Computed values

Compound	Symmetry	System	experiment	Theory	Calculated band gap [eV]
BiTaSc2N4	P-6m2, #187	uniaxially strained by -3% along [1-100]	-	PBE	0.00
ZrO2	Pca21	-	ZrO2 (phase not stated): band gap = 5.8 eV	PBE0@PBE	6.60